Ru(acac)(CO)* dissociation on Ru(0001) (forming Ru(CO)* + acac*), acac: acetylacetonate; rev-vdW-DF2 (remark: this method missed its lab check; DFT didn't follow the whole path); forward barrier E<sub>a</sub>,fwd, referenced to the adsorbed reactant: 0.80 eV
the reaction CH2CH(CH2)O* → CH2CHCH2* + O* on Mo(110); r2SCAN+rVV10//rev-vdW-DF2 (remark: the same calculation in rev-vdW-DF2 missed its lab check); forward barrier E<sub>a</sub>,fwd, referenced to the adsorbed reactant: 0.11 eV